At the r2SCAN-D4//ωB97X-D3(BJ) level, the product complex of the gas-phase abstraction Ir(MeCp)(chd) + O → Ir(cyclo[CH2CHCHCHCHCH])(MeCp) + OH (triplet; chd: 1,3-cyclohexadiene) (remark: not checked against measurements) shows an enthalpy change from the free reactants at 298 K of -275.9 kJ/mol.
At the PBE0-D3(BJ)//ωB97X-D3(BJ) level, the product complex of the gas-phase protolysis TaCp(CO)4 + HCOOH → Ta(HCOO)(CO)4 + CpH (singlet) (remark: not checked against measurements) shows an enthalpy change from the free reactants at 298 K of 96.3 kJ/mol.
According to ωB97M-V//ωB97X-D3(BJ), the reactant complex of the gas-phase abstraction Ir(EtCp)(CO)2 + NH2 → Ir(cyclo[C(CHCH3)CHCHCHCH])(CO)2 + NH3 (doublet) (remark: not checked against measurements) has an enthalpy change from the free reactants at 298 K of -15.2 kJ/mol.
According to ωB97M-V//ωB97X-D3(BJ), an intermediate of the gas-phase oxidative addition NbHCp2 + SiH4 → NbH2(SiH3)Cp2 (triplet, with both the old and the new bonds) (remark: not checked against measurements) has an enthalpy change from the free reactants at 298 K of 73.0 kJ/mol.
At the PW6B95-D3(BJ)//ωB97X-D3(BJ) level, the product complex for the gas-phase ligand-exchange reaction Ti(CH<sub>3</sub>)Cl<sub>3</sub> + Zn(C<sub>2</sub>H<sub>5</sub>)<sub>2</sub> → Ti(C<sub>2</sub>H<sub>5</sub>)(CH<sub>3</sub>)Cl<sub>2</sub> + Zn(C<sub>2</sub>H<sub>5</sub>)Cl (singlet state) (remark: not checked against measurements) shows an enthalpy change from the free reactants at 298 K of -48.5 kJ/mol.
At the PW6B95-D3(BJ)//ωB97X-D3(BJ) level, the pre-reaction complex of the gas-phase protolysis MoF<sub>5</sub> + CH<sub>3</sub>CH(CH<sub>3</sub>)OH → Mo(CH<sub>3</sub>CH(CH<sub>3</sub>)O)F<sub>4</sub> + HF (S = 1/2) (remark: not checked against measurements) shows an enthalpy change from the free reactants at 298 K of -105.6 kJ/mol.
According to ωB97M-V//ωB97X-D3(BJ), the reactant adduct in the vapor-phase ligand-exchange step TaH(CH<sub>3</sub>O)<sub>4</sub> + BH<sub>3</sub> → TaH<sub>2</sub>(CH<sub>3</sub>O)<sub>3</sub> + BH<sub>2</sub>OCH<sub>3</sub> (singlet state) (remark: not checked against measurements) has an enthalpy change from the free reactants at 298 K of -158.0 kJ/mol.
According to PW6B95-D3(BJ)//ωB97X-D3(BJ), the reactant adduct in the vapor-phase ligand-exchange step Ni(CH<sub>2</sub>CHCH<sub>2</sub>)<sub>2</sub> + Ga(CH<sub>3</sub>)<sub>3</sub> → Ni(CH<sub>2</sub>CHCH<sub>2</sub>)(CH<sub>3</sub>) + Ga(CH<sub>2</sub>CHCH<sub>2</sub>)(CH<sub>3</sub>)<sub>2</sub> (singlet state) (remark: not checked against measurements) has an enthalpy change from the free reactants at 298 K of -22.4 kJ/mol.